Compound  Case  Theory  Remark  ΔE_uptake of the ligand [eV]
α-AlF3(01-12) at its fivefold site  reaction Al(OiPr)2* + F* + iPrOH(g) → Al(OiPr)3* + HF(g) at a top Al atom (originally bonded to 5 F), 1.92 nm² cell  r²SCAN+rVV10  not checked against measurements; a state may be metastable  0.89